diamond (carbon), tungsten interstitial defect, defect conc. 1E20/cm³, charge 0 | HSE06 (partly with r2SCAN force constants) + T-matrix and Boltzmann transport (remark: the same calculation in r2SCAN missed its lab check; from a small supercell, whose images affect the defect strongly) | LTC at room temperature with the defect modelled as massless and altering only the interatomic force constants 827 W/(m K)